When Sc(Hf)–Sr(Hf) in HfO4Zr (#7) (polar orthorhombic phase, Hf and Zr in alternate (001) planes, charge 0, spin 1/2, about C1 symmetry, nucleus: Sr with 8 O at 2.32 to 3.12 Å, part of the defect, 2.32 Å from the atom with the most spin) is calculated with HSE (remark: a lower, rearranged state exists; the isotropic part lacks core polarization), the isotropic ⁸⁷Sr hyperfine coupling constant is -19.7 MHz and the b(⁸⁷Sr) (hyperfine convention A∥ = a + 2b) is -7.50 MHz.

We ran HSE on Sr(Hf)–V(O) in HfO2 (#29) (charge +1, spin 1/2, on the O site with 3 Hf at a mean 2.10 Å, about C1 symmetry, nucleus: Sr with 7 O at 2.30 to 2.72 Å, part of the defect, 2.67 Å from the atom with the most spin) (remark: this charge is never the stable one; the electron may be partly the host's own; the isotropic part lacks core polarization) and found that its isotropic ⁸⁷Sr hyperfine coupling constant is -1.64 MHz and its b(⁸⁷Sr) (hyperfine convention A∥ = a + 2b) is -1.63 MHz.

When Sr(Ga) in monoclinic Ga2O3 (charge 0, spin 1/2, on the Ga site with 6 O at a mean 2.00 Å, about C1 symmetry, nucleus: Sr with 7 O at 2.25 to 2.95 Å, part of the defect, 2.39 Å from the atom with the most spin) is calculated with PBEsol on HSE06 geometries (remark: a lower, rearranged state exists; the isotropic part lacks core polarization), the isotropic ⁸⁷Sr hyperfine coupling constant is 1.58 MHz and the b(⁸⁷Sr) (hyperfine convention A∥ = a + 2b) is -5.93 MHz.

When Co on Ti's site in tetragonal SrTiO3 (I4/mcm) (charge +1, spin 1, about C1 symmetry, nucleus: Sr with 12 O at 2.66 to 2.87 Å, 3.33 Å from the atom with the most spin, mean of 3 alike) is calculated with PBEsol on HSE06 geometries (remark: a lower, rearranged state exists; some of the distortion may be the host's own; the isotropic part lacks core polarization), the isotropic ⁸⁷Sr hyperfine coupling constant is -0.99 MHz and the b(⁸⁷Sr) (hyperfine convention A∥ = a + 2b) is -0.31 MHz.